crystal; symmetry; theory; onset of direct absorption at 1 per μm [eV]; theoretical onset above band gap [eV]; onset of direct absorption at 10 per μm [eV]; direct absorption at 589 nm [per μm]; efficiency of an ideal solar cell 0.5 μm thick by direct absorption [%]
Cl7 Cs1 Pu2; Cmmm; r2SCAN+rVV10 shifted to the HSE06 gap; 3.61; 0.17; 5.59; 0.00; 0.6
Na4 O8 Tl1 Y3; R-3m; r2SCAN shifted to the HSE06 gap; 3.30; 0.32; 4.01; 0.00; 2.1
C12H10N2S2; P21; r2SCAN+rVV10 shifted to the HSE06 gap; 3.57; 0.05; 3.75; 0.00; 1.0
C6 N6 O3; P2₁; r2SCAN+rVV10 shifted to the HSE06 gap; 3.93; 0.18; 4.02; 0.00; 0.1
F11 O1 V3; P2₁; r2SCAN+U+rVV10 shifted to the HSE06 gap; 4.80; 0.95; 5.62; 0.00; 0.0
I5 K4 Tl1; I4/m; r2SCAN+rVV10 shifted to the HSE06 gap; 4.10; 0.02; 4.10; 0.00; 0.0
C₅H₉N₃O; P2₁/c; r2SCAN+rVV10 shifted to the HSE06 gap; 5.49; 0.01; 5.54; 0.00; 0.0
C14H14CoO7; C2/c; r2SCAN+rVV10 shifted to the HSE06 gap; 3.98; 0.34; 5.06; 0.00; 0.2
βII-Li₃VO₄; -; r2SCAN shifted to the HSE06 gap; 5.81; 0.07; 5.83; 0.00; 0.0
C8H7NS; P21; r2SCAN+rVV10 shifted to the HSE06 gap; 4.59; 0.10; 4.88; 0.00; 0.0
C₁₀H₁₁CoNO₈; P2₁; r2SCAN+rVV10 shifted to the HSE06 gap; 3.47; 0.00; 5.08; 0.00; 0.9
Mo4 Na4 O16 U1; I4₁/a; r2SCAN+U shifted to the HSE06 gap; 3.03; 0.01; 5.70; 0.00; 1.7
C₃H₁₄F₅N; P-1; r2SCAN+rVV10 shifted to the HSE06 gap; 9.94; 0.18; 10.53; 0.00; 0.0
Cl1 O4 Re1 Sn1; Pmn2₁; r2SCAN+rVV10 shifted to the HSE06 gap; 3.61; 0.00; 3.66; 0.00; 0.8
NH4CaCl3; Pmc21; r2SCAN shifted to the HSE06 gap; 6.58; 0.14; 7.37; 0.00; 0.0
Ba3 Br2 F4; I4/mmm; r2SCAN shifted to the HSE06 gap; 6.49; 0.25; 7.09; 0.00; 0.0